According to r²SCAN+rVV10, CsRb₂BiCl₆ in P2₁/c has an average Bader volume per Cs atom of 38.7 Å^3, an average Bader volume per Rb atom of 28.8 Å^3, an average Bader volume per Bi atom of 20.2 Å^3 and an average Bader volume per Cl atom of 36.7 Å^3.
At the r2SCAN level, Mg5Rh4Cu in P4/mmm shows a Rh 4d partial density of states at the Fermi level per eV per Rh atom of 0.52 and a Cu 3d partial density of states at the Fermi level per eV per Cu atom of 0.044.
According to r2SCAN, ZnInSn in P1̄ has a heat of formation of 0.10 eV/atom.
At the r2SCAN level, Y₄CPS₂ in P2/m shows an Y 4d partial density of states at the Fermi level per eV per Y atom of 0.32, a C 2p partial density of states at the Fermi level per eV per C atom of 0.073, a P 3p partial density of states at the Fermi level per eV per P atom of 0.060 and a S 3p partial density of states at the Fermi level per eV per S atom of 0.048.